Computed values

We ran r²SCAN on a Si dangling bond with three Si back-bonds in the near-interface region of Si(001) covered by Si2N2O (1.0 Å into the Si from interface 2, total charge 0, reaction: Si• + HF → Si-F + H) (remark: one path at one site in one model; the released atom ends up bonded, not free; not checked against measurements) and found that its EIS − E(DB⁰) − E(HF, gas) is 0.31 eV, its relative energy of the final state (zero: separated neutral dangling bond and HF gas molecule) is -0.28 eV and its ΔE of reaction, isolated reactants to isolated products is 0.50 eV. We ran HISS on a Si_3≡C• defect near the interface of SiO2 on the polar faces of 4H-SiC (0.8 Å into the 4H-SiC from interface 2, the C face, (000-1), of 4H-SiC against SiO2, total charge 0, reaction: C• + HF → C-F + H) (remark: one path at one site in one model; not checked against measurements) and found that its EIS − E(DB⁰) − E(HF, gas) is 0.64 eV, its apparent activation energy relative to the separated neutral dangling bond and gas-phase HF is 3.54 eV, its relative energy of the final state (zero: separated neutral dangling bond and HF gas molecule) is 2.26 eV and its ΔE of reaction, isolated reactants to isolated products is 2.19 eV.